With r2SCAN-D4//ωB97X-D3(BJ), we obtain for the gas-phase dissociative ionization e⁻ + HfCp2(OMe) → HfCp2⁺ + OCH3 + 2 e⁻ (remark: not checked against measurements) a thermochemical onset at 0 K of 10.26 eV.
Calculations on gaseous Ir(PH3) (name: (phosphine)iridium) with ωB97X-D3(BJ) yield an internuclear separation R(Ir–P) of 2.101 Å.